{"compound": "Pb4Se3S", "space_group": "P4/mmm", "system": "(110) surface", "method": "r2SCAN+rVV10", "VBM depth below vacuum [eV]": 4.6}
{"compound": "(1 0 -1)-oriented GaFe6 surface", "space_group": "C2/m", "method": "r2SCAN", "surface energy γ [J m⁻²]": 2.5}